Calculated properties

ordered In0.75Ga0.25As (Cm, monoclinic) / GGA-PBEsol / lowest zone-center optical phonon frequency (negative if imaginary) 42.02 1/cm
chalcopyrite copper indium diselenide (I-42d, tetragonal), under 1 GPa / GGA-PBE / lowest zone-center optical phonon frequency (negative if imaginary) 55.12 1/cm
LuTaP2Cl2 (R-3m) / PET-OMat-S (machine-learned potential) / lowest zone-center optical phonon frequency (negative if imaginary) -93.00 1/cm
Ca3ZrTi2O9 (P4/mmm) / MACE-MPA-0 (machine-learned potential) / lowest zone-center optical phonon frequency (negative if imaginary) -208.9 1/cm
SnAl2 (P-3m1, trigonal) / GGA-PBE / lowest zone-center optical phonon frequency (negative if imaginary) 49.14 1/cm
Sc2InAlO6 (R3, rhombohedral) / MACE-MPA-0 (machine-learned potential) / lowest zone-center optical phonon frequency (negative if imaginary) 155.4 1/cm
2H-Si0.5Ge0.5, -2.4% (0001) biaxial strain / GGA-PBE / lowest zone-center optical phonon frequency (negative if imaginary) 69.99 1/cm
BaAl2RuO6 (P21/m, monoclinic) / MACE-MPA-0 (machine-learned potential) / lowest zone-center optical phonon frequency (negative if imaginary) -29.42 1/cm
InBNP (P3m1) / GGA-PBE / lowest zone-center optical phonon frequency (negative if imaginary) 129.8 1/cm
BaAl2ZrO6 (P21/m, monoclinic) / MACE-MPA-0 (machine-learned potential) / lowest zone-center optical phonon frequency (negative if imaginary) -216.8 1/cm
TiW (P21/m, monoclinic), +0.5% (001) biaxial strain / GGA-PBEsol / lowest zone-center optical phonon frequency (negative if imaginary) 130.4 1/cm
hexagonal gallium nitride, +1.5% (0001) biaxial strain / GGA-PBEsol / lowest zone-center optical phonon frequency (negative if imaginary) 139.8 1/cm / ⟨ε_∞⟩ 5.969 / directionally averaged long-wavelength refractive index 2.443; vs experiment: unstrained GaN (wurtzite, P63mc): electronic permittivity 5.4, refractive index 2.3 (infrared)